Calculated properties

RPBE//r2SCAN+rVV10 run on adsorbate-free GaAs(110), etch step *AsH2 + *AsH → *As + AsH3(g) (AsH3 forming from AsH2 and a neighbouring AsH; once the site has reacted with 3 HCl), periodic slab with a lateral area of 1.35 nm² (remark: not checked against measurements; other bonds change too; the initial surface may have a lower form) finished: reaction energy (to the separated products, at the best site found) = -0.21 eV
RPBE//rev-vdW-DF2 run on Al(CH3)2Cl adsorbed on Al/Ni-terminated NiAl(110) precovered with 3.0 (EtCp) per nm², simulation cell of 1.64 nm² in the surface plane (remark: the same calculation in rev-vdW-DF2 missed its lab check on clean surfaces; it may split as it lands; the clean surface's cell may differ in width; it binds differently on the clean surface) finished: ΔE_ads relative to the clean surface (positive = weaker adsorption) = 0.56 eV
PBEsol run on amorphous SiO2 surface carrying 4.1 × 10¹⁴ OH/cm², band of the rock of CH2 bonded to C and N (mixed with the rock of CH3 bonded to C; one mode per cell) at the reacting site after the step (O)2Hf(NEtMe)2* + H2O → (O)2Hf(NEtMe)(OH)* + HNEtMe (earlier: Hf(NEtMe)4 binds at O-H and loses NEtMe as HNEtMe, then the grafted group loses NEtMe as HNEtMe to another O-H), lateral cell size 1.5 nm² (remark: such values missed their lab check in r2SCAN+rVV10; one small patch, and a learned potential made the glass; the product may have lower forms) finished: harmonic vibrational frequency = 765 cm-1
HSE06 run on c-Si, pair made of interstitial Cr and a substitutional Zn impurity, global-minimum configuration found for each charge state finished: (+/0) donor level above the valence band = 0.42 eV, rate of change with pressure of ET − EV for the (+1/0) level = 0 meV/GPa, pressure coefficient of EC − ε(+1/0) = -18 meV/GPa
r2SCAN+rVV10 run on C2H4 adsorbed on bare Ni(111), coverage 1.20 per nm², intact finished: Q_Bader(adsorbate), net = -0.30 e, Φ(with adsorbate) − Φ(without adsorbate) = -0.61 eV, absolute value of the Hirshfeld magnetic moment on the adsorbate = 0.01 μB
optB88-vdW//rev-vdW-DF2 run on adlayer of TiCp on Si/Ti-terminated Ti5Si3(0001), simulation cell of 1.44 nm² in the surface plane (remark: not checked against measurements) finished: average formation energy per adsorbate at a coverage of 2.1 nm⁻², relative to bulk Ti and gas-phase CH4 and H2 = 3.16 eV, average formation energy per adsorbate at a coverage of 3.5 nm⁻², relative to bulk Ti and gas-phase CH4 and H2 = 3.68 eV
PBEsol ΔSCF on r2SCAN+rVV10 geometries run on non-crystalline Si2N2O with 1.7 NH2, 3.4 OH and 3.4 NH terminations per nm², Hf atom (bonded to 4 Br, and to 2 N of the surface) of intact adsorbed HfBr4, 0.85 nm⁻² coverage (remark: not checked against measurements; one small patch, and a learned potential made the glass; the surface is metastable, as it has a lower form; less sure for a transition metal in a compound) finished: Hf 4f7/2 XPS peak shift in binding energy, referenced to Hf with 4 bonded Br neighbours in HfBr4 vapour = -1.82 eV
ωB97X-D3(BJ) run on the transition state of the gas-phase silylation RhCl3 + SiHCl3 → Rh(SiCl3)Cl2 + HCl, singlet path finished: absolute frequency of the imaginary mode = 540 cm-1, Rh···H separation in the additional bonding contact between the reactants = 1.54 angstrom, Mayer bond order (MBO) of the additional Rh–H bond linking the reactants = 0.57, Rh···Cl separation in the additional bonding contact between the reactants = 2.52 angstrom, Mayer bond order (MBO) of the additional Rh–Cl bond linking the reactants = 0.42, sum of Hirshfeld charges on the atoms of the first reactant = -0.35 e
HSE06 run on 4H-SiC [P6_3mc], pair made of a C vacancy defect and vanadium substituting for Si, 4H polytype, charge 0, spin 1/2, on the hexagonal site of C and the hexagonal site of Si, about Cs symmetry, nucleus: Si with 4 C at 1.87 to 1.89 Å, 5.17 Å from the atom with the most spin, mean of 2 alike (remark: the isotropic part lacks core polarization) finished: isotropic hyperfine interaction with the ²⁹Si nucleus = 16.9 MHz, axial spin-dipolar term b of the ²⁹Si A-tensor (A∥ = a_iso + 2b) = 1.40 MHz
r2SCAN on r2SCAN+rVV10 geometries run on non-crystalline Ta2O5 carrying 4.7 OH per nm² of surface, C atom (in C6H16HfN2; bonded to 3 H and N; one of 2 alike) of the adsorbed product of the step O-H* + O-Hf(NEtMe)3* → (O)2Hf(NEtMe)2* + HNEtMe (earlier: Hf(NEtMe)4 binds at O-H and loses NEtMe as HNEtMe), 0.79 nm⁻² coverage (remark: one small patch, and a learned potential made the glass; the surface is metastable, as it has a lower form; the product may have lower forms) finished: ground-state partial charge on C from Bader analysis = 0.34 e, Bader atomic charge q(C) in the core-hole final state, hole charge counted = -0.75 e, core-hole-induced increase in the adsorbate's Bader electron count (overestimates CT) = 0.13, highest minus lowest initial-state C 1s core-level shift (CLS) among like atoms = 0.24 eV
r2SCAN run on α-Al2O3 [R-3c], pair made of F substituting for O and Cl substituting for O, in the q = -2 charge state (remark: leaves out electrons in basins with no nucleus) finished: Q_Al (Bader, single atom at r = 2.9 Å from the defect centre) = 2.49 e, Q_Al (Bader, single atom at r = 3.0 Å from the defect centre) = 2.53 e, Q_Al (Bader, single atom at r = 3.1 Å from the defect centre) = 2.09 e, average net Bader charge of 2 aluminum atoms at a distance of 3.2 Å from the defect centre = 2.50 e, Q_O (Bader, single atom at r = 3.3 Å from the defect centre) = -1.66 e, Q_O (Bader, single atom at r = 3.6 Å from the defect centre) = -1.71 e
r2SCAN on HSE06 geometries run on zircon-type HfSiO4, Fe substituting for Hf, charge 0, spin 3, about C1 symmetry, nucleus: O with 1 Si at 1.63 Å, 1 Fe at 1.99 Å and 1 Hf at 2.23 Å, 1.99 Å from the atom with the most spin, mean of 2 alike (remark: the ground state is unsure; in a test radical the isotropic part was over 25% off the all-electron value) finished: ¹⁷O Fermi contact term = -13.9 MHz, ¹⁷O anisotropic HFCC A_aniso (A∥ = A_iso + 2A_aniso) = -1.86 MHz
LC-ωPBE-D3(BJ)/SMD//B3LYP-D4 run on the aqueous cleavage of the Si-O bond of Si(OH)3-OSi(OH)3 (a cluster model of SiO2) by H3PO4, 2 further explicit waters, etchant at 1 mol/L, associative path (remark: this method missed its lab check) finished: relative Gibbs energy of the post-reaction complex (25 °C, separated reactants as zero) = 14.4 kJ/mol
r2SCAN run on amorphous Ga2O3, O atom (bonded to 3 Ga; 2.79 Å from the defect) at interstitial H (charge -1; as a hydroxyl; nearest metals Ga at 2.4 Å, Ga at 2.6 Å, Ga at 2.8 Å, Ga at 2.8 Å and Ga at 2.9 Å) (remark: not checked against measurements; a learned potential made the glass; metals trap two of the electrons; without the cell's charged background, about 0.2 eV higher per unit of positive charge; with the core hole its sign may differ) finished: initial-state oxygen 1s core-electron binding energy minus its mean value in the film without defects = -0.01 eV, initial-state O 1s core-level binding energy shift relative to the same atom in the defect-free structure = 0.02 eV
HSE06 on r2SCAN geometries run on amorphous Ga-Zn mixed oxide with a molar Ga-to-Zn ratio of 5:1, Ga atom (bonded to 4 O; 3.93 Å from the defect) at interstitial H (charge -1; as H on metal; nearest metals Zn at 1.6 Å, Ga at 1.8 Å, Ga at 2.7 Å, Ga at 2.8 Å and Ga at 2.8 Å) (remark: such values missed their lab check; a learned potential made the glass; usually not the lowest form at this charge) finished: ⁷¹Ga NMR quadrupolar coupling parameter C_Q = -23.9 MHz
PBEsol (partly with r2SCAN force constants) + T-matrix and Boltzmann transport run on ZnTe [F-43m], Ge substituting for Te, defects of charge -2 at 1 × 10²⁰ cm⁻³, no scattering by free electrons or holes (remark: the same calculation in r2SCAN missed its lab check on dopants that give free carriers; the defect's scattering is probably a little low; the change in the bonds probably reaches beyond the atoms calculated) finished: ⟨τph-def⁻¹⟩ at 0.5 THz (IFC perturbation only) = 0.038 ns⁻¹, ⟨τph-def⁻¹⟩ at 1 THz (IFC perturbation only) = 2.9 ns⁻¹, ⟨τph-def⁻¹⟩ at 1.5 THz (IFC perturbation only) = 62 ns⁻¹, ⟨τph-def⁻¹⟩ at 2 THz (IFC perturbation only) = 43 ns⁻¹